{"compound": "CsSc4FePtTe2", "space_group": "P4/mmm", "method": "DFT-r2SCAN", "remark": "the magnetic order is undecided", "largest atomic magnetic moment [Bohr magnetons]": 2.03, "volume magnetization μ_0M [T]": 0.04, "magnitude of the spin polarisation P at the Fermi energy [%]": 28, "energy by which FM order is favored over the best competing order [meV per magnetic atom]": 4}
{"compound": "Sc2Hf4Ta2C7", "space_group": "P-3m1", "method": "DFT-r2SCAN", "largest atomic magnetic moment [Bohr magnetons]": 0.10, "volume magnetization μ_0M [T]": 0.00, "magnitude of the spin polarisation P at the Fermi energy [%]": 0.00, "energy by which FM order is favored over the best competing order [meV per magnetic atom]": -32}
{"compound": "MnRu3Ga4", "space_group": "R-3m", "method": "DFT-r2SCAN", "largest atomic magnetic moment [Bohr magnetons]": 3.49, "volume magnetization μ_0M [T]": 0.35, "magnitude of the spin polarisation P at the Fermi energy [%]": 0.00, "energy by which FM order is favored over the best competing order [meV per magnetic atom]": 17}
{"compound": "KTi2O4", "space_group": "Pmmn", "method": "DFT-r2SCAN", "remark": "the magnetic order is undecided", "largest atomic magnetic moment [Bohr magnetons]": 0.40, "volume magnetization μ_0M [T]": 0.00, "energy by which FM order is favored over the best competing order [meV per magnetic atom]": 0.0}
{"compound": "Tm2ZrNi2", "space_group": "C2/m", "method": "DFT-r2SCAN", "remark": "4f moments left out", "largest atomic magnetic moment [Bohr magnetons]": 0.07, "volume magnetization μ_0M [T]": 0.04, "magnitude of the spin polarisation P at the Fermi energy [%]": 13}
{"compound": "NiRu3Sb8", "space_group": "P2/m", "method": "DFT-r2SCAN", "remark": "the magnetic order is undecided", "largest atomic magnetic moment [Bohr magnetons]": 0.26, "volume magnetization μ_0M [T]": 0.03, "magnitude of the spin polarisation P at the Fermi energy [%]": 44}
{"compound": "ThMnAs2", "space_group": "P-3m1", "method": "DFT-r2SCAN", "largest atomic magnetic moment [Bohr magnetons]": 4.34, "volume magnetization μ_0M [T]": 0.00, "magnitude of the spin polarisation P at the Fermi energy [%]": 0.00, "energy by which FM order is favored over the best competing order [meV per magnetic atom]": -11}
{"compound": "CuVO2(OH)2", "space_group": "C2/c", "method": "r2SCAN+rVV10", "largest atomic magnetic moment [Bohr magnetons]": 0.59, "volume magnetization μ_0M [T]": 0.00, "magnitude of the spin polarisation P at the Fermi energy [%]": 0.00}
{"compound": "La3GeN", "space_group": "Cmcm", "method": "r2SCAN+rVV10", "largest atomic magnetic moment [Bohr magnetons]": 0.11, "volume magnetization μ_0M [T]": 0.00, "magnitude of the spin polarisation P at the Fermi energy [%]": 0.00, "energy by which FM order is favored over the best competing order [meV per magnetic atom]": -25}
{"compound": "Sc3Hf6Co8", "space_group": "P2/m", "method": "DFT-r2SCAN", "largest atomic magnetic moment [Bohr magnetons]": 1.41, "volume magnetization μ_0M [T]": 0.28, "magnitude of the spin polarisation P at the Fermi energy [%]": 57, "energy by which FM order is favored over the best competing order [meV per magnetic atom]": 12}
{"compound": "Ti25Pd27Sn26", "space_group": "R3", "method": "DFT-r2SCAN", "remark": "the magnetic order is undecided", "largest atomic magnetic moment [Bohr magnetons]": 0.11, "volume magnetization μ_0M [T]": 0.01, "magnitude of the spin polarisation P at the Fermi energy [%]": 1, "energy by which FM order is favored over the best competing order [meV per magnetic atom]": 1}
{"compound": "GdCu8Mg3VSi3Te4Se12", "space_group": "Pm", "method": "DFT-r2SCAN", "remark": "the magnetic order is undecided", "largest atomic magnetic moment [Bohr magnetons]": 7.00, "volume magnetization μ_0M [T]": 0.14, "energy by which FM order is favored over the best competing order [meV per magnetic atom]": -1}